The band of the twist of CH2 bonded to C and N (the higher in wavenumber of 2 such; one mode per cell) at the reacting site before the step N-Hf(NH2)(NEtMe)2* + NH3 → N-Hf(NH2)2(NEtMe)* + HNEtMe (earlier: Hf(NEtMe)4 binds at N-H and loses NEtMe as HNEtMe, then NH3 replaces the grafted group's NEtMe with NH2, releasing HNEtMe) on β-Si$_{3}$N$_{4}$(0001) (NH$_{2}$: 6.0 nm⁻², NH: 6.0 nm⁻²) (1.5 nm² per periodic cell) was studied in PBEsol (remark: not checked against measurements), where its IR intensity per cell with the field normal to the surface equals 5.5 km/mol.
An O atom (neighbours Zn at 1.97 Å (which has 4 O), Zn at 1.97 Å (5 O), In at 2.16 Å (5 O), In at 2.21 Å (5 O); 3.61 Å from the defect) at an O vacancy (charge +2; the missing O was bonded to 2 In and 2 Zn; nearest metals Zn at 2.1 Å, Zn at 2.3 Å, In at 2.4 Å, In at 2.4 Å and Zn at 2.8 Å) in non-crystalline In-Zn oxide of metal composition In:Zn = 1:2 (spectral broadening 1 eV, measured ZnO peak used as the energy calibration standard) was studied in r2SCAN with a full core hole (remark: not checked against measurements; a learned potential made the glass; includes a lasting rearrangement of the glass), where its σ$_{peak}$ (O K-edge absorption, 1st of 2 peaks) equals 0.97 Mb and its maximum cross-section σ$_{max}$ of O K-edge absorption peak 2 of 2 equals 0.50 Mb.
single Pb atom on unsupported 1H-phase WSe$_{2}$ monolayer with one substitutional O at an upper-face Se site was studied in HSE06+rVV10 on r2SCAN+rVV10 geometries (remark: not checked against measurements; assumes that the spin changes freely), where its energy barrier for penetration through the sheet from above, measured from the landing site equals 5.55 eV and its through-sheet diffusion barrier from below, starting at the landing site equals 5.32 eV.
The oxygen–yttrium complex (O$_{\mathrm{N}}$–Y$_{\mathrm{Al}}$) in AlN (charge state +1) was studied in r²SCAN (remark: such values missed their lab check), where its initial-state N 1s core-level binding energy shift relative to the pristine crystal for an atom 2.7 Å from the defect center equals 0.21 eV, its initial-state ΔE$_{B}$(N 1s) w.r.t. perfect crystal (avg. of 2 atoms at r = 2.8 Å from defect center, lower-valued of 2 site types at this r) equals 0.06 eV, its initial-state chemical shift of the nitrogen 1s binding energy, referenced to the perfect lattice, for the atom with the higher value of 2 distinct kinds lying 2.8 Å from the centre of the defect equals 1.11 eV, its initial-state N 1s core-level shift (CLS) in binding energy vs. pristine bulk, mean over 2 atoms 3.1 Å from the defect centre equals 0.76 eV, its initial-state N 1s core-level shift (CLS) in binding energy vs. pristine bulk, mean over 2 atoms 3.2 Å from the defect centre equals 0.71 eV and its initial-state N 1s core-level shift (CLS) in binding energy vs. pristine bulk, mean over 2 atoms 3.5 Å from the defect centre equals 0.55 eV.
P on In's site next to a vacancy of In in zinc-blende InP (space group F-43m) (charge 0, spin 1/2, about Cs symmetry, nucleus: P with 4 In at 2.56 to 2.57 Å, 4.06 Å from the atom with the most spin) was studied in HSE06 (remark: a lower, rearranged state exists; the isotropic part lacks core polarization), where its ³¹P Fermi contact hyperfine constant equals 30.4 MHz and its ³¹P dipolar HFC A$_{dip}$ (A∥ = A$_{iso}$ + 2A_dip) equals 14.2 MHz.
Within r2SCAN+rVV10 with HSE06 band edges + a hydrogenic model with r2SCAN's band mass, Ca on Ga's site in GaAlSb2 (space group P-4m2) (an ordered alloy, in the growth that favours it most, with chemical potentials relative to the elements of -2.25 eV for Ca and -0.41 eV for Ga) (remark: not checked against measurements) is found to have a defect formation energy of the 0 charge state for E$_{F}$ at the valence band edge of 2.41 eV.
The etch step (*Si)SiBr3 + Br(g) → *Si• + SiBr4(g) (Br• breaking the last Si-Si back bond; once the site has reacted with 2 HBr) on Si(100)-(2×1), with one H on each dimer atom (1.18 nm² cell) was studied in HSE06-D3(BJ)//r2SCAN+rVV10 (remark: not checked against measurements; the path was followed in a higher electronic state; without the halogen atom's spin-orbit coupling), where its energy of the adsorbed products relative to the separated reactants, before desorption equals -1.85 eV.
The reaction Sc(C2H5)2* + F* → Sc vacancy + ScF(C2H5)2(g) at a top Sc atom (originally bonded to 5 F) on (100) ScF$_{3}$ at the fivefold site (1.62 nm² slab cell) was studied in HSE06-D3(BJ)//r2SCAN+rVV10 (remark: not checked against measurements; includes a rearrangement of the surface; the vacancy's form may be peculiar to r2SCAN+rVV10), where its energy change on desorption of the etch product equals 5.45 eV.
Sr-Sn co-doped wurtzite AlN with 12.5% Sr and 12.5% Sn on the cation sites (zero pressure, single Al$_{36}$Sr$_{6}$Sn$_{6}$N$_{48}$ SQS realization, uniform (no nucleation or domain walls) switching through the layered hexagonal structure) was studied in r2SCAN+rVV10, where its anion switching displacement relative to the cations (mean) equals 1.223 Å and its path-averaged Z* per anion equals -2.99 e.
the reaction MoOI* → MoI* + O* on Si-terminated Mo5Si3(110) was studied in r2SCAN+rVV10//rev-vdW-DF2 (remark: this method puts whole depositions too far uphill), where its ΔE$_{rxn}$ (species adsorbed separately) equals -0.18 eV.
the NH$_{3}$-assisted Si(NH$_{2}$)$_{2}$(OH)-NH$_{2}$ + H2O reaction (aqueous Si–N cleavage, silicon nitride cluster model) (reactants plus 3 explicit H2O, etchant conc. 1 M, direct non-adduct route) was studied in PBE0-D3(BJ)/SMD//B3LYP-D4 (remark: this method missed its lab check; the change with temperature is unreliable; ωB97M-V's Si-N barriers are far below those from measured etch rates), where its lg(k/s⁻¹) per bond from Eyring theory at 80 °C and c(etchant) = 1 mol/L equals 3.2.
Within PBEsol, a perovskite cell of 8 BaTiO$_{3}$ units with co-substitution of 4 Ba by La and 4 Ti by Sc (a single unstressed quasi-random cell) (remark: not checked against measurements) is found to have an excess energy over a mechanical mixture of 0.5 perovskite BaTiO$_{3}$ and 0.5 perovskite LaScO$_{3}$ of 72.2 meV per formula unit.
Silicon on the carbon site (Si$_{\mathrm{C}}$) in 3C-CSi (space group F$\bar{4}$3m, cubic) (3C polytype, charge +1, spin 1/2, about Cs symmetry, nucleus: Si with 3 C at 1.87 to 1.88 Å and 1 Si at 2.16 Å, 2.16 Å from the atom with the most spin) was studied in DD-PBE0 on HSE06 geometries (remark: the isotropic part lacks core polarization), where its ²⁹Si isotropic hyperfine coupling constant equals 8.52 MHz and its anisotropic ²⁹Si hyperfine constant b (A∥ = a + 2b) equals -1.17 MHz.
gaseous TiF4(OMe2) (name: (dimethyl ether)tetrafluorotitanium) was studied in binary-encounter-Bethe (BEB) theory on G0W0 levels//ωB97X-D3(BJ) (remark: not checked against measurements), where its maximum total ionisation cross section by electron impact equals 15.2 Å² and its energy of the electron-impact ionisation cross-section maximum equals 102 eV.
A substitutional iron impurity at the silicon site (Fe$_{\mathrm{Si}}$) in NiSi$_{2}$ (space group Fm$\bar{3}$m, cubic) was studied in r²SCAN (remark: not checked against measurements), where its Fe impurity formation energy, referenced to bulk Fe and bulk Si equals -0.10 eV.
Within RPBE//r2SCAN+rVV10, the etch step *ZnF + HF(g) → *ZnF-F + H (on 1 O), where F is shared with Zn (HF splitting its H-F bond; once the site has reacted with 1 HF) on clean (10$\bar{1}$0) face of ZnO in the wurtzite structure (A$_{cell}$ = 1.34 nm²) (remark: not checked against measurements; a barrierless path may exist; a higher saddle may lie on the way; a lower path may exist) is found to have a barrier height ΔE‡ above the adsorbed pre-reaction complex of 0.68 eV, a saddle-point energy relative to the separated-reactant asymptote of -0.01 eV and a ΔE‡_rev of 0.65 eV.
Mg migration by the vacancy mechanism in MoP (space group P-6m2) (on Mo's site, paired with a vacancy of Mo) was studied in r²SCAN (remark: a structure wasn't relaxed in its final electronic state), where its Bader charge on Mg at the saddle point equals 1.65 e, its Mg magnetic moment at the saddle point equals 0 μB, its transition-state relaxation volume equals 9.9 Å³, its minimum Mg-P distance at the transition state equals 2.53 Å and its minimum Mg-Mo distance at the transition state equals 3.12 Å.
An O atom (of a hydroxyl; neighbours Zn at 2.05 Å (which has 4 O), Zn at 2.05 Å (4 O), Ga at 2.19 Å (5 O); H at 0.977 Å; 0.98 Å from the defect) at interstitial H (charge +1; as a hydroxyl; nearest metals Zn at 2.4 Å, Zn at 2.4 Å, Zn at 2.5 Å, Ga at 2.6 Å and Ga at 2.7 Å) in non-crystalline Ga-Zn oxide of metal composition Ga:Zn = 1:1 (spectral broadening 1 eV, measured ZnO peak used as the energy calibration standard) was studied in r2SCAN with a full core hole (remark: such values missed their lab check; a learned potential made the glass; includes a lasting rearrangement of the glass), where its onset energy of the oxygen K-edge NEXAFS spectrum at the 0.25 Mb level equals 533.99 eV, its centre of gravity of the oxygen K-edge X-ray absorption spectrum over 528–548 eV equals 539.14 eV and its energy of the sole O K-edge XANES peak equals 537.2 eV.
the reaction Al(C2H5)3* → Al(C2H5)2* + C2H5* on Al-terminated Al3Ti(110) precovered with 5.0 C2H5 per nm² (1.4 nm² cell) was studied in RPBE//rev-vdW-DF2 (remark: it may split as it lands; the layer rearranges into a higher form than its reference, and a lower one may exist; further bonds break past the saddle; the reactant is unbound in this method, so this means little), where its forward activation barrier from the adsorbed reactant equals 3.40 eV.
An N atom (in C2H6N; bonded to 2 C, and to Ga of the surface) of reacted ZrCp(NMe2)3 (split into C9H17N2Zr (on O and Zn) and C2H6N (on Ga)) on bare a-InGaZnO$_{4}$ surface (areal coverage of 0.86 per square nanometer) was studied in r2SCAN ΔSCF on r2SCAN+rVV10 geometries (remark: not checked against measurements; one small patch, and a learned potential made the glass; other products may be lower), where its nitrogen 1s core-level binding-energy shift relative to gas-phase CpZr(NMe2)3 N bonded to 2 C and Zr, averaged over 3 atoms equals 1.01 eV, its initial-state part of the N 1s shift (relative to N bonded to 2 C and Zr in gaseous ZrCp(NMe2)3, a mean over 3 such atoms) equals 1.83 eV and its final-state (screening) part of the N 1s shift (relative to N bonded to 2 C and Zr in gaseous ZrCp(NMe2)3, a mean over 3 such atoms) equals -0.82 eV.
CH$_{3}$CH$_{2}$CH$_{2}$CH$_{3}$/CoSi$_{2}$(110) with mixed Co/Si termination was studied in detailed balance with unit sticking on r2SCAN+rVV10//rev-vdW-DF2 (remark: the same calculation in rev-vdW-DF2 missed its lab check on binding energies), where its lg(k$_{des}$/s⁻¹) at T = 200 °C equals 10.6, its lg(k$_{des}$/s⁻¹) at T = 300 °C equals 11.4 and its lg(k$_{des}$/s⁻¹) at T = 400 °C equals 12.0.
PtAl2 (space group Fm-3m) (fluorite-type structure, under a constant hydrostatic pressure of 4 GPa, in tension along [111], other stresses relaxed, stress and strain counted from the hydrostatic state) was studied in r²SCAN, where its Pt-Al bond length (most elongated bond of this type) under a tensile strain of 12.5% equals 2.702 Å.
Within HSE06, a substitutional gallium impurity at the zirconium site (Ga$_{\mathrm{Zr}}$) in monoclinic O$_{2}$Zr (space group P2$_{1}$/c, monoclinic) (charge +2, spin 3/2, about C1 symmetry, nucleus: O with 1 Ga at 2.17 Å and 2 Zr at 2.29 to 2.36 Å, with the most spin) (remark: a lower, rearranged state exists) is found to have an isotropic ¹⁷O hyperfine constant A$_{iso}$ of -17.4 MHz, an axial component of the ¹⁷O hyperfine tensor, (A∥ − A$_{iso}$)/2 of -42.6 MHz, a ¹⁷O quadrupolar coupling constant C$_{Q}$ of -14.1 MHz, an asymmetry parameter η of 0.20, a N↑ − N↓ in the atom's Voronoi cell of 0.929 electrons and a PAW-sphere s spin population of the atom of 0.013 electrons.
Within DD-PBE0 on HSE06 geometries, the strontium–yttrium complex (Sr$_{\mathrm{Hf}}$–Y$_{\mathrm{Hf}}$) in ordered Hf$_{0.5}$Zr$_{0.5}$O$_{2}$ (space group Pc, monoclinic) (polar orthorhombic phase, Hf and Zr in alternate (001) planes, charge 0, spin 1/2, about C1 symmetry, nucleus: O with 2 Zr at 2.07 to 2.08 Å, 1 Y at 2.25 Å and 1 Sr at 2.86 Å, 2.63 Å from the atom with the most spin) (remark: a lower, rearranged state exists) is found to have an isotropic ¹⁷O hyperfine constant A$_{iso}$ of -10.6 MHz, an axial component of the ¹⁷O hyperfine tensor, (A∥ − A$_{iso}$)/2 of -9.29 MHz, a ¹⁷O quadrupolar coupling constant C$_{Q}$ of 1.01 MHz and a N↑ − N↓ in the atom's Voronoi cell of 0.054 electrons.
Within PBEsol, Zn/Mo co-substituted Pca2₁ ZrO$_{2}$ (Zn on 6.25% of cation sites, Mo on 6.25% of cation sites) (cell and ions relaxed to zero stress, single Zr$_{28}$Zn$_{2}$Mo$_{2}$O$_{64}$ SQS cell, single-domain state, 1 along the long axis, 3 along P measured from the fluorite phase) (remark: not checked against measurements) is found to have an e33 of -1.77 C m⁻², an e31 of -2.50 C m⁻², an e32 of -2.12 C m⁻², an e15 of -0.32 C m⁻² and an e24 of 0.85 C m⁻².
Within PBEsol, the band of the O-H stretch of hydrogen-bonded OH bonded to Si (one mode per cell) at the reacting site before the step Hf-O-H* + Zr(NMe2)4 → Hf-O-Zr(NMe2)3* + HNMe2 (earlier: HfCl4 binds at O-H and loses Cl as HCl, then H2O replaces the grafted group's Cl with OH, releasing HCl (three times)) on Q³ α-cristobalite SiO$_{2}$(101) surface (4.9 SiOH nm⁻²) (1.6 nm² per periodic cell) (remark: not checked against measurements) is found to have an IR intensity per cell with the field normal to the surface of 290 km/mol.
Within G0W0@ωB97X-D3(BJ)//ωB97X-D3(BJ), gaseous Rh(acac)(cod) (name: (acetylacetonato)(1,5-cyclooctadiene)rhodium) (remark: not checked against measurements) is found to have an IE of occupied level 31, numbered from the top with degenerate levels merged of 19.4 eV, an IE of occupied level 32, numbered from the top with degenerate levels merged of 21.3 eV, an IE of occupied level 33, numbered from the top with degenerate levels merged of 22.2 eV, an IE of occupied level 34, numbered from the top with degenerate levels merged of 23.9 eV, an IE of occupied level 35, numbered from the top with degenerate levels merged of 24.3 eV and an IE of occupied level 36, numbered from the top with degenerate levels merged of 24.3 eV.
Within RPBE on r2SCAN geometries, substitutional P on the Ru site in amorphous Ru$_{72}$B$_{28}$ (unweighted average over sites) (remark: not checked against measurements; a learned potential made the glass; some hops end in hardly any well; only 2 sites gave a value; sites were chosen for an easy hop of the host's atom) is found to have a migration barrier into a neighboring Ru vacancy of 0.88 eV.
Off-center Cl on Al's site in Al$_{6}$Re (space group Cmcm, orthorhombic) (Al 8e site) was studied in RPBE + defect scattering theory (remark: not checked against measurements; only the initial slope, as a whole at.% may add far less), where its direction-averaged residual resistivity per atomic percent in the dilute limit equals 70.2 μΩ cm per at.%.
Within r²SCAN, the oxygen vacancy with an added fluorine atom near the interface of SiO$_{2}$ deposited on the polar faces of Al$_{0.25}$Ga$_{0.75}$N (Al$_{0.25}$Ga$_{0.75}$N(0001) metal face/a-SiO$_{2}$ interface 1, 1.0 Å into the SiO$_{2}$) (remark: one site in one model; includes a wider rearrangement of the stack; not checked against measurements) is found to have an E$_{pass}$ (vs. F$_{2}$ molecules, E$_{F}$ at Al$_{0.25}$Ga$_{0.75}$N midgap, exothermic if negative) of -5.95 eV and an energy of passivation by HF with release of 1/2 H$_{2}$ (exothermic if negative), Fermi level at mid-gap of Al$_{0.25}$Ga$_{0.75}$N of -3.13 eV.
Within r²SCAN, Fe on La's site in hexagonal La2O3 (space group P-3m1) is found to have a nearest-neighbor Fe-O distance (charge state +3) of 1.69 Å, an off-centre displacement of the Fe atom at charge +3 of 0.67 Å, a nearest-neighbor Fe-O distance (charge state +2) of 1.72 Å, an off-centre displacement of the Fe atom at charge +2 of 0.80 Å, a nearest-neighbor Fe-O distance (charge state +1) of 1.78 Å and an off-centre displacement of the Fe atom at charge +1 of 0.78 Å.
A Si atom (in ClSi; bonded to Cl, and to 4 Ta of the surface) of reacted SiHCl3 (split into ClSi (on Ta), H (on Ta) and 2 × Cl (on Ta)) on clean (110) surface of tantalum (areal coverage of 0.81 per square nanometer) was studied in RPBE ΔSCF on r2SCAN+rVV10 geometries (remark: not checked against measurements; other products may be lower), where its work-function-corrected Si 2p3/2 binding-energy shift (φ of the adsorbate-free surface added) relative to Si coordinated by H and 3 Cl in the free SiHCl$_{3}$ molecule equals -5.68 eV.